HfPtSe₃Te, two-dimensional (2D) nanosheet, -0.8% biaxial strain in its plane by PBEsol -> energy relative to the unstrained cell 1.219 meV/atom, mean in-plane stress, positive in tension -0.589 N/m
Co₃O₄ in Fd3̄m, No. 227, +0.75% uniaxial strain along [001] by PET-MAD-S 1.6 (machine-learned potential) -> energy relative to the unstrained cell 0.173 meV/atom, uniaxial stress, positive in tension 0.773 GPa
Ag₂NiSn in P4/nmm, No. 129, +1% biaxial strain in the (110) plane by PET-MAD-S 1.6 (machine-learned potential) -> energy relative to the unstrained cell 0.713 meV/atom, mean in-plane stress, positive in tension 0.718 GPa
Cu₆TaNbTe₈ in P4̄2m, No. 111, +1.6% biaxial strain in the (110) plane by PBEsol -> energy relative to the unstrained cell 2.804 meV/atom, mean in-plane stress, positive in tension 1.147 GPa